Computed values

We ran PBEsol (partly with r2SCAN force constants) + T-matrix and Boltzmann transport on the point defect Sb_{In} in rhombohedral zinc indium gallium oxide (ZnInGaO4) [#160] (modeled as ordered, 1 x 10^20 defects per cm^3 of charge +2, ignoring phonon scattering by free carriers, mean over all directions) (remark: the same calculation in r2SCAN missed its lab check on dopants that give free carriers; the defect's scattering is probably a little low; the real, disordered material conducts heat much less well; probably a little high, from the phonon mesh) and found that its suppression of the phonon thermal conductivity at room temperature is 8.8 % and its added lattice thermal resistivity Δ(1/κ_L) at room temperature is 4.2 m K/kW.
We ran PBEsol (partly with r2SCAN force constants) + T-matrix and Boltzmann transport on the point defect Fe_{Al} in α-Al2O3 [#167] (q = +2, S = 3/2, n_def = 1×10²⁰ cm⁻³, without phonon–carrier scattering, orientational average) (remark: the same calculation in r2SCAN missed its lab check on dopants that give free carriers; the defect's scattering is probably a little low; leaves out scattering by the defect's spin or reorientation) and found that its suppression of the phonon thermal conductivity at room temperature is 15 % and its added lattice thermal resistivity Δ(1/κ_L) at room temperature is 4.7 m K/kW.
When the point defect Pb_{C} in 4H-SiC [#186] (4H structure, h site of the C sublattice, 1e20 uncharged defects per cm³, mean over all directions) is calculated with r2SCAN + T-matrix and Boltzmann transport (remark: this method missed its lab check), the suppression of the phonon thermal conductivity at room temperature is 71 % and the added lattice thermal resistivity Δ(1/κ_L) at room temperature is 5.9 m K/kW.
When Fe on Hf's site in monoclinic HfO2 [P21/c] (charge -1, 5 unpaired electrons, no free-carrier scattering, 1e20 defects/cm³, averaged over directions) is calculated with PBEsol (partly with r2SCAN force constants) + T-matrix and Boltzmann transport (remark: the same calculation in r2SCAN missed its lab check on dopants that give free carriers; the defect's scattering is probably a little low; leaves out scattering by the defect's spin or reorientation; the host's anharmonic force constants fit less well than usual), the suppression of the phonon thermal conductivity at room temperature is 11 % and the added lattice thermal resistivity Δ(1/κ_L) at room temperature is 9.6 m K/kW.
We ran r2SCAN + T-matrix and Boltzmann transport on the point defect Fe_{Sn} in rutile SnO2 (q = +1, S = 3/2, n_def = 1×10²⁰ cm⁻³, without phonon–carrier scattering, orientational average) (remark: this method missed its lab check on dopants that give free carriers; the defect's scattering is probably a little low; leaves out scattering by the defect's spin or reorientation; the change in the bonds probably reaches beyond the atoms calculated) and found that its suppression of the phonon thermal conductivity at room temperature is 20 % and its added lattice thermal resistivity Δ(1/κ_L) at room temperature is 5.2 m K/kW.
We ran r2SCAN + T-matrix and Boltzmann transport on the point defect H_{i} in wurtzite ZnO (+1 charge state, 1 × 10²⁰ defects per cm³, excluding scattering by free carriers, isotropic average) (remark: this method missed its lab check on dopants that give free carriers; the defect's scattering is probably a little low; rough, as an atom is too loosely held to be harmonic) and found that its suppression of the phonon thermal conductivity at room temperature is 41 % and its added lattice thermal resistivity Δ(1/κ_L) at room temperature is 15 m K/kW.
When the point defect N_{O} in beta-Ga2O3 (O site with CN = 3 (two neighbors are tetrahedral Ga), charge state -1, carrier scattering omitted, defect density 1E20/cm3, direction-averaged) is calculated with HSE06 (partly with r2SCAN force constants) + T-matrix and Boltzmann transport (remark: the same calculation in r2SCAN missed its lab check on dopants that give free carriers; the defect's scattering is probably a little low; probably a little high, from the phonon mesh), the suppression of the phonon thermal conductivity at room temperature is 3.1 % and the added lattice thermal resistivity Δ(1/κ_L) at room temperature is 2.0 m K/kW.
When Ga on B's site in zinc-blende BP [F-43m] (neutral, 1e20 defects/cm³) is calculated with PBEsol (partly with r2SCAN force constants) + T-matrix and Boltzmann transport (remark: the same calculation in r2SCAN missed its lab check), the suppression of the phonon thermal conductivity at room temperature is 66 % and the added lattice thermal resistivity Δ(1/κ_L) at room temperature is 3.9 m K/kW.
When S on As's site in zinc-blende GaAs [F-43m] (charge +1, no free-carrier scattering, 1e20 defects/cm³) is calculated with r2SCAN + T-matrix and Boltzmann transport (remark: this method missed its lab check on dopants that give free carriers; the defect's scattering is probably a little low), the suppression of the phonon thermal conductivity at room temperature is 15 % and the added lattice thermal resistivity Δ(1/κ_L) at room temperature is 4.0 m K/kW.
When the point defect P_{Al} in zinc-blende AlAs (uncharged defects, concentration 1×10^20 cm^-3) is calculated with HSE06 (partly with r2SCAN force constants) + T-matrix and Boltzmann transport (remark: the same calculation in r2SCAN missed its lab check; from a small supercell, whose images affect the defect strongly; the force constants are rough), the suppression of the phonon thermal conductivity at room temperature is 75 % and the added lattice thermal resistivity Δ(1/κ_L) at room temperature is 30 m K/kW.
When oxygen vacancies in periclase (MgO) (q = +2, defect density 1×10²⁰ cm⁻³, without phonon-carrier scattering) is calculated with r2SCAN + T-matrix and Boltzmann transport (remark: this method missed its lab check on dopants that give free carriers; the defect's scattering is probably a little low; a lower structure may have been missed; this charge state may not be the stable one), the suppression of the phonon thermal conductivity at room temperature is 21 % and the added lattice thermal resistivity Δ(1/κ_L) at room temperature is 5.0 m K/kW.
We ran PBEsol (partly with r2SCAN force constants) + T-matrix and Boltzmann transport on Be on C's site in C [Fd-3m] (charge -2, no free-carrier scattering, 1e20 defects/cm³) (remark: the same calculation in r2SCAN missed its lab check on dopants that give free carriers; from a small supercell, whose images affect the defect strongly) and found that its suppression of the phonon thermal conductivity at room temperature is 43 % and its added lattice thermal resistivity Δ(1/κ_L) at room temperature is 0.32 m K/kW.
We ran HSE06 (partly with r2SCAN force constants) + T-matrix and Boltzmann transport on the point defect Zr_{Si} in zinc-blende Ge0.5Si0.5 (ordered structure, neutral charge state, off-center Zr, defect concentration 1×10²⁰ cm⁻³) (remark: the same calculation in r2SCAN missed its lab check; from a small supercell, whose images affect the defect strongly; the real, disordered material conducts heat much less well) and found that its suppression of the phonon thermal conductivity at room temperature is 73 % and its added lattice thermal resistivity Δ(1/κ_L) at room temperature is 20 m K/kW.
We ran HSE06 (partly with r2SCAN force constants) + T-matrix and Boltzmann transport on the point defect Se_{O} in bixbyite In2O3 [#206] (uncharged defects, concentration 1×10^20 cm^-3) (remark: the same calculation in r2SCAN missed its lab check) and found that its suppression of the phonon thermal conductivity at room temperature is 20 % and its added lattice thermal resistivity Δ(1/κ_L) at room temperature is 19 m K/kW.
We ran r2SCAN + T-matrix and Boltzmann transport on the point defect Zn_{i} in 2H-AlN (+2 charge state, 1 × 10²⁰ defects per cm³, excluding scattering by free carriers, isotropic average) (remark: this method missed its lab check on dopants that give free carriers; the defect's scattering is probably a little low) and found that its suppression of the phonon thermal conductivity at room temperature is 65 % and its added lattice thermal resistivity Δ(1/κ_L) at room temperature is 5.3 m K/kW.
We ran r2SCAN + T-matrix and Boltzmann transport on the point defect As_{N} in alpha-GaN (uncharged defects at 1E20/cm3, mean over crystal directions) (remark: this method missed its lab check) and found that its suppression of the phonon thermal conductivity at room temperature is 48 % and its added lattice thermal resistivity Δ(1/κ_L) at room temperature is 3.8 m K/kW.
When Cu on Ge's site in diamond-cubic Ge [Fd-3m] (charge -3, no free-carrier scattering, 1e20 defects/cm³) is calculated with r2SCAN + T-matrix and Boltzmann transport (remark: this method missed its lab check on dopants that give free carriers; sensitive to a small gap between the defect's levels), the suppression of the phonon thermal conductivity at room temperature is 34 % and the added lattice thermal resistivity Δ(1/κ_L) at room temperature is 8.5 m K/kW.
When the point defect C_{Al} in zinc-blende AlP (q = +1, defect density 1×10²⁰ cm⁻³, without phonon-carrier scattering) is calculated with HSE06 (partly with r2SCAN force constants) + T-matrix and Boltzmann transport (remark: the same calculation in r2SCAN missed its lab check on dopants that give free carriers; the defect's scattering is probably a little low), the suppression of the phonon thermal conductivity at room temperature is 40 % and the added lattice thermal resistivity Δ(1/κ_L) at room temperature is 6.3 m K/kW.
We ran r2SCAN + T-matrix and Boltzmann transport on a vacancy on As's site in cubic BAs [F-43m] (charge +1, no free-carrier scattering, 1e20 defects/cm³) (remark: this method missed its lab check on dopants that give free carriers; a lower structure may have been missed; this charge state may not be the stable one) and found that its suppression of the phonon thermal conductivity at room temperature is 93 % and its added lattice thermal resistivity Δ(1/κ_L) at room temperature is 9.5 m K/kW.
When Sc on Si's site in diamond cubic Si [Fd-3m] (charge -1, no free-carrier scattering, 1e20 defects/cm³) is calculated with r2SCAN + T-matrix and Boltzmann transport (remark: this method missed its lab check on dopants that give free carriers; its structure depends on the supercell's size), the suppression of the phonon thermal conductivity at room temperature is 61 % and the added lattice thermal resistivity Δ(1/κ_L) at room temperature is 9.3 m K/kW.
We ran r2SCAN + T-matrix and Boltzmann transport on indium vacancies in cubic InP [#216] (q = -3, defect density 1×10²⁰ cm⁻³, without phonon-carrier scattering) (remark: this method missed its lab check on dopants that give free carriers; the defect's scattering is probably a little low; the change in the bonds probably reaches beyond the atoms calculated; a lower structure may have been missed; this charge state may not be the stable one) and found that its suppression of the phonon thermal conductivity at room temperature is 76 % and its added lattice thermal resistivity Δ(1/κ_L) at room temperature is 48 m K/kW.
We ran r2SCAN + T-matrix and Boltzmann transport on the point defect H_{i} in beta-Si3N4 (+1 charge state, 1 × 10²⁰ defects per cm³, excluding scattering by free carriers, isotropic average) (remark: this method missed its lab check on dopants that give free carriers; the defect's scattering is probably a little low; this method makes the pure crystal's conductivity far too high; a defect's relative effect may be much too large) and found that its suppression of the phonon thermal conductivity at room temperature is 14 %.
When the point defect Fe_{i} in cubic BN [#216] (q = +2, defect density 1×10²⁰ cm⁻³, without phonon-carrier scattering) is calculated with r2SCAN + T-matrix and Boltzmann transport (remark: this method missed its lab check on dopants that give free carriers; the defect's scattering is probably a little low; rough, as a distortion around the defect is nearly unstable), the suppression of the phonon thermal conductivity at room temperature is 75 % and the added lattice thermal resistivity Δ(1/κ_L) at room temperature is 3.7 m K/kW.
We ran PBEsol (partly with r2SCAN force constants) + T-matrix and Boltzmann transport on the point defect H_{O} in wurtzite BeO [#186] (charge state -1, off-site H (interstitial–vacancy-like), free-carrier scattering neglected, defect concentration 1×10²⁰ cm⁻³, directionally averaged) (remark: the same calculation in r2SCAN missed its lab check on dopants that give free carriers; the defect's scattering is probably a little low) and found that its suppression of the phonon thermal conductivity at room temperature is 54 % and its added lattice thermal resistivity Δ(1/κ_L) at room temperature is 3.2 m K/kW.